Computed values

* SrBiO3 [R3]: r2SCAN formation energy -2.0 eV atom⁻¹
* SrMg₂O₃ [Immm]: r2SCAN ε_∞ (r2SCAN) 3.27